Simulation summary

C incorporated interstitially at a (101) twin boundary (TB) in MnP-type NiSi, with 0.99 solute atoms per square nanometre
functional: GGA-PBEsol
remark: not checked against measurements; a lower structure may exist
ΔE$_{seg}$, most stable site, referenced to the like site in bulk NiSi (negative for binding): -1.45 eV